Task: estimate the r²SCAN+SOC result for MoReS₃Se (Cm, #8) (remark: doubtful: it includes the strain energy of another functional's geometry).
Answer: ΔHf -0.61 eV atom⁻¹

Q: What does r²SCAN+rVV10 give for ordered SrMgSi₀.₅Sn₀.₅ (P2₁/m, #11)?
A: The ΔHf is -0.57 eV atom⁻¹.

Q: What does HSE06 give for Ag₈CuSn₂ (C2/m, #12)?
A: The ΔHf is 0.00 eV atom⁻¹.

Q: What does r2SCAN give for BaLa₂Se₃ (P3̄m1, #164)?
A: The ΔHf is -2.29 eV atom⁻¹.

Q: What does HSE06 give for TaNb₂Mo₇W (Cm, #8) (remark: doubtful: it includes the strain energy of another functional's geometry)?
A: The ΔHf is -0.10 eV atom⁻¹.

Q: What does PBEsol+D3(BJ) give for InAlTe₃ (Cc, #9) (remark: doubtful: it includes the strain energy of another functional's geometry)?
A: The ΔHf is -0.23 eV atom⁻¹.

Q: What does LDA give for CsRb₂Cr₃Se₆ (Cm, #8)?
A: The ΔHf is -0.77 eV atom⁻¹.

Task: estimate the BLYP result for ordered Ag₄Al₁.₅Ga₁.₅ (Pm, #6) (remark: doubtful: it includes the strain energy of another functional's geometry).
Answer: ΔHf 0.07 eV atom⁻¹

Q: What does r2SCAN give for Pd₄Te (Fdd2, #43) (remark: doubtful: it includes the strain energy of another functional's geometry)?
A: The ΔHf is -0.18 eV atom⁻¹.

Task: estimate the r2SCAN result for Ta₅Tl₃ (Cmmm, #65) (remark: doubtful: it includes the strain energy of another functional's geometry).
Answer: ΔHf 0.41 eV atom⁻¹

Q: What does PBEsol give for InNiO₃ (R3c, #161)?
A: The ΔHf is -1.17 eV atom⁻¹.

Q: What does LDA give for silver antimony sulfide (P2/c, #13) (remark: doubtful: it includes the strain energy of another functional's geometry)?
A: The ΔHf is -0.22 eV atom⁻¹.
As measured, AgSbS2 (phase not stated) has a formation enthalpy of -103 kJ/mol (298 K, EMF).

Task: estimate the r2SCAN result for Sr₂LaFeO₆ (Fm3̄m, #225) (remark: not the ground state).
Answer: ΔHf -2.62 eV atom⁻¹

Q: What does LAK give for RbAg3Br6 (P1) (remark: doubtful: it includes the strain energy of another functional's geometry)?
A: The ΔHf is -0.88 eV atom⁻¹.

Task: estimate the MS-B86bl result for Mg₄Au₃As (R3̄m, #166) (remark: doubtful: it includes the strain energy of another functional's geometry).
Answer: ΔHf -0.56 eV atom⁻¹

Task: estimate the PBEsol result for Ba₄CuZn (P4/mmm, #123).
Answer: ΔHf -0.03 eV atom⁻¹